* unsupported ultrathin film of rutile-phase TiO₂ (P42/mnm) consisting of 10 cation planes parallel to (001), biaxial strain ε = +2%, bare surfaces: one-shot HSE06 on r2SCAN+rVV10 orbitals and geometries (remark: not checked against measurements; these methods wrongly put other TiO2 phases below rutile) energy relative to the bulk rutile (P42/mnm) phase without strain 380.6 meV per cation, energy of the equally strained crystal that it was cut from relative to the bulk rutile (P42/mnm) phase without strain 31.1 meV per cation